DFT results

Task: estimate the DFT-PBE result for the LaY(10-10) surface (P6<sub>3</sub>/mmc, hexagonal) (12.7 Å film).
Answer: mean distance to the nearest neighbour 3.539 Å, distance between the film's outermost nuclei 11.45 Å and shortest distance between two atoms 3.525 Å